Formula & Symmetry & Theory & Result \\
\hline
Ta3Co2Ni4Ga3 & I4/mmm & DFT-r2SCAN & formation energy -0.36 eV per atom \\
BeSiF$_{6}$ & R-3 & r2SCAN0 & calculated least direct gap 12.87 eV; density 3.49 g/cm³; energy above competing phases 95 meV/atom \\
Sr2AlAsO6 & Fm-3m & TASK & calculated excess of the least direct gap over the band gap in TASK 0.00 eV \\
RbKMn$_{2}$P$_{2}$ & P4mm & DFT-r2SCAN & formation energy -0.67 eV per atom \\
La$_{4}$Mg$_{2}$PdGe$_{3}$ & Immm & DFT-r2SCAN & formation energy -0.79 eV per atom \\
CrLi$_{2}$SiN$_{4}$ & I-4, #82 & DFT-r2SCAN & formation energy -0.79 eV per atom \\
Sc$_{2}$B$_{3}$C$_{5}$ & Amm2 & DFT-PBE & calculated band gap 0.00 eV \\
BaSrCa2Sn2 & Pmn21 & DFT-PBE & formation energy -0.68 eV per atom \\